DFT results

Task: estimate the rVV10 result for a 2D sheet of orthorhombic UO2Br (Cmcm) (2L).
Answer: electron affinity (EA) 5.74 eV

Q: What does mBEEF give for the (100) surface of ScAlO3 perovskite (Pnma) (5.2 Å film)?
A: The electron affinity (EA) is 2.82 eV.